Calculated properties

| formula | case | theory | remark | result |
|---|---|---|---|---|
| amorphous In-Ga-Zn oxide (In:Ga:Zn = 2:3:1) | O atom (bonded to 3 In and 1 Ga; 2.79 Å from the defect) at an O vacancy with one H 3.4 Å away (charge -1; as H on metal; the missing O was bonded to 2 In, 1 Ga and 1 Zn; the metals nearest to the vacant site are In at 1.5 Å, In at 1.8 Å, In at 2.6 Å, In at 2.8 Å and Ga at 3.4 Å) | r²SCAN | such values missed their lab check; a learned potential made the glass; metals trap two of the electrons, and in HSE06 such forms are almost never as stable as charge +1 | oxygen-17 quadrupolar coupling C_Q -3.52 MHz; EFG tensor asymmetry 0.70 |
| a-InGaZnO$_{4}$ (cooling rate 270 K/ps) | O atom (bonded to 1 Ga and 2 Zn; 3.00 Å from the defect) at an O vacancy with one H 2.1 Å away (charge -1; as H on metal; the missing O was bonded to 1 Ga and 3 Zn; the metals nearest to the vacant site are Ga at 1.7 Å, Zn at 1.8 Å, Zn at 2.0 Å, Zn at 2.6 Å and Zn at 2.7 Å) | r²SCAN | such values missed their lab check; a learned potential made the glass; it may ionize in a larger cell; metals trap two of the electrons, and in HSE06 such forms are almost never as stable as charge +1; includes a lasting rearrangement of the glass | oxygen-17 quadrupolar coupling C_Q -4.40 MHz; EFG tensor asymmetry 0.70 |
| a-In–Ga–Zn–O with cation ratio In:Ga:Zn = 3:1:1 | O atom (bonded to 2 In, 1 Ga and 1 Zn at 1.86 to 2.53 Å), quenched, defect-free, sample ID 7 | r²SCAN | such values missed their lab check; a learned potential made the glass | oxygen-17 quadrupolar coupling C_Q 2.24 MHz; EFG tensor asymmetry 0.64 |
| a-In–Ga–Zn–O with cation ratio In:Ga:Zn = 1:1:2 | O atom (bonded to 2 In, 1 Ga and 1 Zn; 3.89 Å from the defect) at an O vacancy (charge 0; the missing O was bonded to 1 In and 2 Zn; nearest metals Zn at 1.9 Å, Zn at 2.0 Å, Ga at 2.7 Å, In at 2.7 Å and Zn at 3.5 Å) | LAK on r²SCAN geometries | such values missed their lab check; a learned potential made the glass | oxygen-17 quadrupolar coupling C_Q -1.85 MHz |
| a-In–Ga–Zn–O with cation ratio In:Ga:Zn = 1:4:1 | O atom (bonded to 3 Ga; 2.56 Å from the defect) at an O vacancy (charge +2; the missing O was bonded to 2 Ga and 1 Zn; nearest metals Ga at 2.1 Å, Ga at 2.4 Å, Ga at 2.8 Å, Ga at 3.0 Å and Zn at 3.2 Å) | LAK on r²SCAN geometries | such values missed their lab check; a learned potential made the glass | oxygen-17 quadrupolar coupling C_Q 5.98 MHz |
| a-In-Ga-O (cation ratio In:Ga = 1:2) | O atom (bonded to 3 Ga at 1.85 to 2.10 Å), quenched, defect-free, sample ID 7 | r²SCAN | such values missed their lab check; a learned potential made the glass | oxygen-17 quadrupolar coupling C_Q 4.76 MHz; EFG tensor asymmetry 0.47 |
| a-Ga-Zn-O (cation ratio Ga:Zn = 2:1) | O atom (bonded to 3 Ga; 2.15 Å from the defect) at interstitial H (charge +1; as a hydroxyl; nearest metals Ga at 2.4 Å, Zn at 2.5 Å, Zn at 2.6 Å, Ga at 2.8 Å and Ga at 3.1 Å) | LAK on r²SCAN geometries | such values missed their lab check; a learned potential made the glass | oxygen-17 quadrupolar coupling C_Q 4.81 MHz |
| a-In–Ga–Zn–O with cation ratio In:Ga:Zn = 1:3:6 | O atom (bonded to 1 Ga and 2 Zn at 1.84 to 1.97 Å), quenched, defect-free, sample ID 6 | r²SCAN | such values missed their lab check; a learned potential made the glass | oxygen-17 quadrupolar coupling C_Q 5.19 MHz; EFG tensor asymmetry 0.21 |
| a-Ga-Zn-O (cation ratio Ga:Zn = 1:2) | O atom (bonded to 1 Ga and 2 Zn; 2.62 Å from the defect) at interstitial H (charge -1; as H on metal; nearest metals Ga at 1.7 Å, Zn at 1.7 Å, Ga at 2.6 Å, Zn at 2.9 Å and Zn at 3.3 Å) | r²SCAN | such values missed their lab check; a learned potential made the glass; usually not the lowest form at this charge | oxygen-17 quadrupolar coupling C_Q 5.22 MHz; EFG tensor asymmetry 0.49 |
| non-crystalline In$_{2}$O$_{3}$ | O atom (bonded to 3 In; to 4 In without the defect; 1.90 Å from the defect) at an O vacancy (charge +2; the missing O was bonded to 4 In; nearest metals In at 2.3 Å, In at 2.5 Å, In at 2.5 Å, In at 2.7 Å and In at 3.7 Å) | LAK on r²SCAN geometries | such values missed their lab check; a learned potential made the glass | oxygen-17 quadrupolar coupling C_Q 5.12 MHz |
| a-Ga-Zn-O (cation ratio Ga:Zn = 5:1) | O atom (bonded to 2 Ga and 2 Zn; 3.82 Å from the defect) at interstitial H (charge +1; as a hydroxyl; nearest metals Ga at 2.3 Å, Zn at 2.3 Å, Ga at 2.7 Å, Ga at 3.0 Å and Ga at 3.6 Å) | HSE06 on r²SCAN geometries | such values missed their lab check; a learned potential made the glass | oxygen-17 quadrupolar coupling C_Q 3.43 MHz |
| amorphous In-Ga-Zn oxide (In:Ga:Zn = 5:1:3) | O atom (bonded to 1 In, 1 Ga and 1 Zn; 2.99 Å from the defect) at interstitial H (charge -1; as a hydroxyl; nearest metals Zn at 2.6 Å, In at 2.6 Å, Ga at 2.6 Å, Zn at 2.6 Å and Ga at 2.7 Å) | r²SCAN | such values missed their lab check; a learned potential made the glass; it may ionize in a larger cell; metals trap two of the electrons, and in HSE06 such forms are almost never as stable as charge +1; includes a lasting rearrangement of the glass | oxygen-17 quadrupolar coupling C_Q 5.09 MHz; EFG tensor asymmetry 0.67 |